Simulation summary

DFT (r2SCAN) gives a neutral Ti vacancy in NaPrTiO4 in P4/nmm (Ti-rich) an E_f of 13.86 eV.

r2SCAN+rVV10 gives the trigonal Ca3As2(10-11) surface in P-3m1 (Ca-terminated, with As beneath) a displacement of surface calcium atoms away from the middle of the slab of -0.06 angstrom.

r2SCAN+U gives the trigonal Na2UF6(11-20) surface in P-3 (terminated by half a plane of F, with half a plane of F and F beneath, from the bulk band edges) a VBM depth below vacuum of 6.35 eV.

r2SCAN+U predicts that the (100) surface of MnCrSnO6 in P42nm (ending in 2 O over O) has a displacement of surface oxygen atoms away from the middle of the slab of 0.09 angstrom.

DFT (r2SCAN) predicts that the tetragonal PtCuIn4(001) surface in P4/mmm (terminated by 2 In, with Pt beneath) has a work function Φ of 3.64 eV.

r2SCAN with HSE06 band edges predicts that a hydrogen interstitial defect (H_{i}) in monoclinic Sc2Se3 in C2/m has a (+/-) charge transition level above the VBM of 1.18 eV and a (+/-) charge transition level below the CBM of 0.22 eV.

hybrid DFT (HSE06) predicts that arsenic replacing germanium (As_{Ge}) in triclinic ordered GeSe0.875S0.125 in P-1 (site 2i at 0.35 0.46 0.12) has a (+/-) charge transition level above the VBM of 0.92 eV and a (+/-) charge transition level below the CBM of 0.51 eV.

r2SCAN+rVV10 with HSE06 band edges predicts that carbon replacing arsenic (C_{As}) in tetragonal In2AlAs3 in I-4m2 (site 4f at 0 0.5 0.57, in the growth that favours it most) has a formation energy with the Fermi level at midgap of 2.04 eV.

DFT (r2SCAN) predicts that rhombohedral MgCN2 in R-3m has a ΔEf of -0.75 eV atom⁻¹. In the lab, it shows a formation enthalpy of -60.3 kcal/mol (298 K).

DFT (r2SCAN) predicts that the orthorhombic BaSbO2Cl(130) surface in Cmcm (Cl-terminated, with SbO2 beneath) has a surface energy of 0.35 J/m2.

DFT (r2SCAN) predicts that the orthorhombic YVO4(112) surface in Cmcm (O-terminated, with O beneath) has a displacement of surface oxygen atoms away from the middle of the slab of -0.33 angstrom.

r2SCAN+U predicts that the orthorhombic InMoO4(100) surface in Cmmm (O-terminated, with InMoO2 beneath, from the bulk band edges) has an electron affinity (EA) of 5.36 eV.

DFT (r2SCAN) predicts that the orthorhombic TiPtSi(001) surface in Pnma (Ti-terminated, with Si beneath) has a displacement of surface titanium atoms away from the middle of the slab of -0.16 angstrom.

DFT (r2SCAN) gives the tetragonal SrMg2V2O8(110) surface in I4_1cd (terminated by half a plane of O, with O (out of MgV2O4), MgV2O3 (out of MgV2O4), half a plane of O and O beneath, from the bulk band edges) a VBM depth below vacuum of 9.04 eV.

PBE0 gives the indium-silver pair (In_{Zn}–Ag_{Zn}) in wurtzite ZnO a (+/0) charge transition level above the VBM of 1.14 eV.

hybrid DFT (HSE06) gives Cl on O's site in Zr3O3N2 in Cm (site 2a at 0.9 0 0.55) a (+/0) charge transition level above the VBM of 3.48 eV, a (+/0) charge transition level below the CBM of 0.40 eV, a (0/-) charge transition level above the VBM of 3.72 eV and a (0/-) charge transition level below the CBM of 0.16 eV.

DFT (r2SCAN) gives the cubic Ag2Zn2F7(111) surface in Fd-3m (terminated by 3 F, with AgZn3 beneath) a work function Φ of 6.63 eV.

hybrid DFT (HSE06) predicts that tungsten replacing antimony (W_{Sb}) in trigonal BiSnSbO6 in P312 (remark: further charges may be stable) has a (+/0) charge transition level above the VBM of 2.51 eV, a (+/0) charge transition level below the CBM of 0.94 eV, a (0/-) charge transition level above the VBM of 3.12 eV and a (0/-) charge transition level below the CBM of 0.33 eV.

r2SCAN+rVV10 gives CoNbSe4 in Pmn21 a geometric thickness of one layer (without vdW radii) of 3.40 angstrom, a bulk interlayer spacing of 6.18 angstrom and a minimum interatomic separation between neighbouring layers of 3.56 angstrom.

DFT (r2SCAN) gives the CdSb-type ZnSb(100) surface (Sb-terminated, with Zn beneath, from the bulk band edges) a VBM depth below vacuum of 4.61 eV.

DFT (r2SCAN) predicts that the monoclinic Cu2B2SeS3(11-1) surface in C2 (Se-terminated, with CuB beneath, from the bulk band edges) has an electron affinity (EA) of 3.34 eV.

r2SCAN+rVV10 gives monoclinic TiTa2S6 in C2/m a closest Ta–S contact distance of 2.42 angstrom and a closest Ti–S contact distance of 2.44 angstrom.

DFT (r2SCAN) predicts that the AlB2-type CrB2(10-11) surface (B-terminated, with Cr beneath) has a surface energy of 2.14 J/m2.

hybrid DFT (HSE06) gives chlorine replacing oxygen (Cl_{O}) in bixbyite Y2O3 (remark: further charges may be stable) a (+/0) charge transition level above the VBM of 4.87 eV, a (+/0) charge transition level below the CBM of 0.78 eV, a (0/-) charge transition level above the VBM of 5.49 eV and a (0/-) charge transition level below the CBM of 0.16 eV.